Simulation summary

Ba₅In in #123, +2.4% biaxial strain in the (100) plane
functional: r²SCAN
remark: without LO-TO splitting
highest phonon wavenumber at q = 0 (without LO–TO splitting): 81 cm-1

anti-CdI2-type dititanium oxide
functional: r²SCAN
a: 2.953 Å
c-axis length: 4.810 Å
density: 5.109 g/cm^3
mean distance to the closest neighbouring atom: 2.139 Å
minimum first-shell coordination distance d_min of O: 2.139 Å
longest center-to-vertex distance in the O coordination polyhedron: 2.139 Å
measured: a = 2.959 Å (anti-CdI2 type, 298 K), density = 5 g/cm³ (hexagonal, X-ray density)

Na₂HfZr₃N₆ in #8
functional: optB88-vdW
remark: doubtful: it includes the strain energy of another functional's geometry
mixing enthalpy with respect to P3̄m1 NaHf₂N₃ and P3̄m1 NaZr₂N₃: 1.033 meV per atom

SrCr₂C₂ in #139, -1% biaxial strain in the (001) plane
functional: GGA-PBEsol
magnetization M: 0.1 μ_B/atom

HfPbSe3Te in P3m1
functional: HSE06+D3(BJ)
DOS near E_F (about ±0.2 eV): 0.110 states/eV per atom

GaAlN₂ in #115, +1.6% biaxial strain in the (001) plane
functional: QSGW
remark: doubtful: the differences between the cells may be largely numerical noise or rounding
computed bandgap energy: 4.8 eV

ZrNb3C2P2 in P3m1
functional: DFT-LDA
DOS near E_F (about ±0.2 eV): 0.253 states/eV per atom

HfTaB4 in Immm
functional: MACE-MPA-0 (machine-learned potential)
E_form: -0.9 eV atom⁻¹

Ta2Au2In in I4/mmm
functional: PET-OMAD-S (machine-learned potential)
lowest zone-centre optic mode frequency (negative when imaginary): 68.13 cm-1

Cs₂Al₂P₂S in #12
functional: PET-OMat-S (machine-learned potential)
shear modulus (VRH average): 16.44 GPa
modulus of elasticity (Hill average): 40.46 GPa
Poisson's ratio (Hill): 0.231
polycrystalline P-wave velocity: 3.701 km/s
transverse elastic wave velocity in the polycrystal: 2.190 km/s
Θ_D (elastic): 236.1 K

nickel niobate in #12
functional: GGA-PBEsol
density: 5.309 g/cm^3
mean distance to the closest neighbouring atom: 1.866 Å
a: 9.755 Å
cell length b: 3.700 Å
c-axis length: 6.507 Å
angle between the a and c axes of the conventional cell: 114.9 deg

GaAlAsSb in Pmm2, -0.8% biaxial strain in the (001) plane
functional: r²SCAN
computed bandgap energy: 0.4 eV

RbKZnO₂ in #107
functional: PET-MAD-S 1.6 (machine-learned potential)
lowest zone-centre optic mode frequency (negative when imaginary): 63.35 cm-1

CdZn₃SeTe₃ in #160
functional: Stillinger-Weber (force field)
bulk modulus B: 59 GPa

BaMgS2O8 in R-3, +1.2% biaxial strain in the (10-10) plane
functional: r²SCAN
energy difference ΔE with respect to the unstrained lattice: 1.229 meV per atom
⟨σ_∥⟩ (tension positive): 1.268 GPa

InGaSSe2 in Cc, -1.5% biaxial strain in the (010) plane, other dimensions held
functional: HSE
computed bandgap energy: 2.1 eV

La₃Ag₂Al in #164
functional: r²SCAN
density: 6.545 g/cm^3
mean distance to the closest neighbouring atom: 3.242 Å
a: 5.369 Å
c-axis length: 6.703 Å
average La-site bond length (14 nearest neighbors): 3.533 Å

TiNiAl in #194
functional: r2SCAN+rVV10
E_form: -0.5 eV atom⁻¹

RbClF₂ in #12
functional: r²SCAN
computed lowest direct bandgap: 4.235 eV

FeIr₇ in #225, at 10 GPa
functional: HISS
remark: not the ground state
computed bandgap energy: 0.0 eV

ZnHOF in Cm
functional: r²SCAN
highest zone-center phonon frequency of the computed cell: 3468 cm-1

Al₃BP₃As in #25, +1% biaxial strain in the (001) plane
functional: GFN1-xTB (tight binding)
energy difference ΔE with respect to the unstrained lattice: 1.366 meV per atom
⟨σ_∥⟩ (tension positive): 1.136 GPa

MgSc₂Zr in #99
functional: GGA-PBEsol
bulk resistivity × MFP, directional mean: 17.14 10⁻¹⁶ Ω m²
basal-plane ρλ: 13.22 10⁻¹⁶ Ω m²
ρ × λ parallel to the c axis: 42.15 10⁻¹⁶ Ω m²
Poisson's ratio (Hill): 0.271
polycrystalline P-wave velocity: 5.266 km/s
transverse elastic wave velocity in the polycrystal: 2.952 km/s

La₄CuIn₃ in #25, +0.5% uniaxial strain along [010]
functional: GGA-PBEsol
DOS near E_F (about ±0.2 eV): 1.039 states/eV per atom
energy difference ΔE with respect to the unstrained lattice: 0.052 meV per atom
tension-positive uniaxial stress: 0.131 GPa